C18H14N2 in C2/c, No. 15 | r²SCAN+rVV10 | atomic volume: 9.5 Å³/atom
CaYAuSe3 in Cmcm | DFT (r2SCAN) | atomic volume: 24.3 Å³/atom
AgMg2Sr in Cmcm, No. 63 | DFT (r2SCAN) | atomic volume: 27.1 Å³/atom
CaF6Na2Ni in P21/c, No. 14 | r²SCAN+U | atomic volume: 12.7 Å³/atom
In12La3Ti in P4/mmm, No. 123 | DFT (r2SCAN) | atomic volume: 25.7 Å³/atom
MnPd9Cu2 in P4/mmm | DFT (r2SCAN) | atomic volume: 14.4 Å³/atom
As2MnPd7 in I4/mmm, No. 139 | DFT (r2SCAN) | atomic volume: 16.0 Å³/atom
Li3Ta12O31 in Pm | DFT (r2SCAN) | atomic volume: 12.8 Å³/atom
Ca2RhSb2 in C2/m | r²SCAN+rVV10 | atomic volume: 24.7 Å³/atom
Cu5Pd7Y in Imm2, No. 44 | DFT (r2SCAN) | atomic volume: 14.6 Å³/atom
Fe3SnTa2 in P63/mmc, No. 194 | DFT (r2SCAN) | atomic volume: 14.9 Å³/atom
Ni5PZn in P4/mmm, No. 123 | DFT (r2SCAN) | atomic volume: 11.2 Å³/atom
CoGe2Y3 in Pnma, No. 62 | DFT (r2SCAN) | atomic volume: 22.3 Å³/atom
As2K2Sn in Ibam, No. 72 | r²SCAN+rVV10 | atomic volume: 33.1 Å³/atom
Cl6FeRbRu in C2, No. 5 | r²SCAN+U+rVV10 | atomic volume: 27.6 Å³/atom
Nb2CSb2 in R-3m | r²SCAN+rVV10 | atomic volume: 19.8 Å³/atom